First-principles data

RbCuC₂ in P4₂/mmc, #131, N replacing C (NC), 1/16 substitution by vdW-DF2 (remark: doubtful: it includes the strain energy of another functional's geometry) => substitutional energy -0.32 eV
Y₂PdGa in P4/mmm, #123, Ge replacing Ga (GeGa), 1/8 substitution by PET-OMat-S (machine-learned potential) => substitutional energy -0.20 eV
MgLaAg2 in P63/mmc, In substituting for Ag, 1 in 16 by WC (remark: doubtful: it includes the strain energy of another functional's geometry) => substitutional energy -0.23 eV
InGaPSb in Cm, #8, Cd replacing In (CdIn) (next to 1 P and 3 Sb), 1/9 substitution by SCAN+rVV10 (remark: doubtful: it includes the strain energy of another functional's geometry) => substitutional energy 0.46 eV
K₃NaCu₂P₂ in Pm, #6, Ba replacing K (BaK) (site 2 of 3), 1/12 substitution by PET-MAD-S 1.6 (machine-learned potential) => substitutional energy -0.73 eV
Zr2Cr3Si in P63/mmc, Ti substituting for Cr, 1 in 18 by MACE-MPA-0 (machine-learned potential) => substitutional energy 0.09 eV
Ag₄Cl₃Br in I4̄2m, #121, Se replacing Cl (SeCl) (site 2 of 2), 1/12 substitution by HSE06 (remark: doubtful: the k-mesh, or the interpolation on it, may be too coarse) => substitutional energy 2.05 eV
Sr₂AuCu in P2₁/m, #11, Na replacing Sr (NaSr) (next to 3 Au and 4 Cu), 1/16 substitution by PBEsol => substitutional energy 0.78 eV
Ba₃Cr₂S₆ in R3̄c, #167, As replacing S (AsS), 1/24 substitution by r2SCAN+rVV10 (remark: not the ground state) => substitutional energy 2.49 eV
Nb₄Rh₅As₅ in I4̄, #82, Se replacing As (SeAs) (8-fold site), 1/15 substitution by r²SCAN => substitutional energy 0.51 eV
La2AuZnSi2 in P-6m2, Y substituting for La, 1 in 8 by r2SCAN+SOC => substitutional energy 0.15 eV
stannite-type Cu₂CdSiTe₄, Sc replacing Cd (ScCd), 1/4 substitution by MS0 (remark: doubtful: it includes the strain energy of another functional's geometry) => substitutional energy -0.74 eV
AgCuS in Cmcm, #63, Br replacing S (BrS), 1/8 substitution by r2SCAN+D3(BJ)+SOC (remark: doubtful: it includes the strain energy of another functional's geometry) => substitutional energy 1.52 eV
Mg₃HgTe₄ in P4̄3m, #215, Ga replacing Hg (GaHg), 1/4 substitution by PBEsol => substitutional energy 0.44 eV
SC16 GaAs in Pa3̄, #205, Sn replacing Ga (SnGa), 1/32 substitution by SevenNet-0 (machine-learned potential) => substitutional energy 0.28 eV
HfNiP in Pnma, #62, Y replacing Hf (YHf), 1/8 substitution by MACE-MPA-0 (machine-learned potential) => substitutional energy 0.19 eV
W₂Rh₉Zn in P4/mmm, #123, In replacing Zn (InZn), 1/4 substitution by PBEsol => substitutional energy -0.17 eV
HfNbTi₃C₅ in R3m, #160, W replacing Ti (WTi) (site 3 of 3), 1/12 substitution by PBEsol => substitutional energy 1.44 eV
La₃NiInS₇ in P6₃, #173, Cl replacing S (ClS) (site 1 of 3), 1/14 substitution by LDA (remark: not the ground state; doubtful: it includes the strain energy of another functional's geometry) => substitutional energy -0.36 eV
Ca₂MnNi₃As₄ in C222, #21, P replacing As (PAs) (site 1 of 3), 1/12 substitution by LDA (remark: doubtful: it includes the strain energy of another functional's geometry) => substitutional energy -0.45 eV
InGa₅P₂As₄ in Pmm2, #25, Sn replacing Ga (SnGa) (site 1 of 5), 1/10 substitution by r2SCAN+rVV10 (remark: doubtful: it includes the strain energy of another functional's geometry) => substitutional energy 1.72 eV
CaScAu₄Al₂ in R3̄m, #166, Si replacing Al (SiAl), 1/8 substitution by r2SCAN+D3(BJ) (remark: doubtful) => substitutional energy 0.83 eV
MnPd₉Au₂ in P4/mmm, #123, Cd replacing Au (CdAu), 1/8 substitution by PBEsol => substitutional energy -0.90 eV
β-W-type Nb₃In, W replacing In (WIn), 1/8 substitution by optB88-vdW (remark: doubtful: it includes the strain energy of another functional's geometry) => substitutional energy -0.58 eV
MoRu₄Al₃ in I4/mmm, #139, Ag replacing Ru (AgRu), 1/16 substitution by PET-MAD-S 1.6 (machine-learned potential) => substitutional energy 1.55 eV
face-centered cubic Rh, Mo at a substitutional site (MoRh), 1/27 substitution by r2SCAN+rVV10 => substitutional energy -1.28 eV
W₂SSe₂Te in P3m1, #156, As replacing Se (AsSe) (site 2 of 2), 1/8 substitution by HSE06+D3(BJ) (remark: doubtful: it includes the strain energy of another functional's geometry) => substitutional energy 1.50 eV
chalcopyrite AgAlTe₂, P replacing Ag (PAg), 1/8 substitution by r²SCAN => substitutional energy 2.49 eV
LaGa₆Al in P4/mmm, #123, Hg replacing Ga (HgGa) (next to 2 Al and 3 Ga), 1/24 substitution by r2SCAN+SOC (remark: doubtful: it includes the strain energy of another functional's geometry) => substitutional energy 0.15 eV
Cd₅Zn₃S₈ in P3m1, #156, Ag replacing Cd (AgCd) (site 2 of 5), 1/15 substitution by SevenNet-l3i5 (machine-learned potential) => substitutional energy 1.50 eV
MoPd₂ in I4/mmm, #139, Cu replacing Pd (CuPd), 1/18 substitution by r²SCAN => substitutional energy 0.44 eV
Cu₂CdSnS₂Se₂ in Fmm2, #42, Cl replacing Se (ClSe), 1/8 substitution by PBEsol => substitutional energy 0.07 eV